Computed values

Compound	Space group	System	Method	Surface energy [J/m²]
Hf2TiN3	P-3m1	(10-10) surface, 10.8 Å film	PET-OMAD-S (machine-learned potential)	2.87